Calculated properties

Compound, Space group, Functional, Result, measured
Ta₂Nb, I4/mmm, DFT (r2SCAN), crystallographic density Dx 13.96 g/cm^3; energy above the lowest-energy combination of other phases 8 meV/atom; atomisation energy per atom 7.45 eV per atom; electronic DOS g(EF) 1.30 per eV per atom, -
K₂Hg₃Se₄, Pbcn, r2SCAN+rVV10, crystallographic density Dx 6.34 g/cm^3; energy above the lowest-energy combination of other phases -29 meV/atom; atomisation energy per atom 2.36 eV per atom, "density 6.42 g/cm³ (orthorhombic, 153 K, X-ray density)"
Pt₃Pb₂Se₂, Cmcm, r2SCAN+rVV10, crystallographic density Dx 12.19 g/cm^3; energy above the lowest-energy combination of other phases -3 meV/atom; atomisation energy per atom 4.68 eV per atom; electronic DOS g(EF) 0.20 per eV per atom, -
MgNi3Si7, R-3c, DFT-PBEsol, crystallographic density Dx 4.56 g/cm^3; electronic DOS g(EF) 0.38 per eV per atom, -